Calculated properties

titanium diboride (P6/mmm), dissolved Sn, rich limits from the elemental reference phases or the onset of spontaneous vacancy formation, neglecting secondary compound phases; r²SCAN (remark: this method missed its lab check; may not be converged with the cell's size; this route is in doubt); activation energy for Ti-vacancy-mediated diffusion at equilibrium under Ti-rich conditions, referenced to the most stable site 10.91 eV; B-rich equilibrium activation enthalpy of diffusion via V_Ti, with its most stable site as the zero of energy 7.02 eV